Calculations on monoclinic ZrSe₂Cl₂ (C2/m) with DFT-HSE06 yield a calculated least direct gap of 1.76 eV and a calculated band gap with spin-orbit coupling of 1.68 eV.
With DFT-r2SCAN, we obtain for Mn2Co3Ga (Cmmm) a density of 8.36 g/cm³, an energy above competing phases of 45 meV/atom, a cohesive energy of 4.08 eV/atom and a states at Fermi level of 0.43 per eV per atom.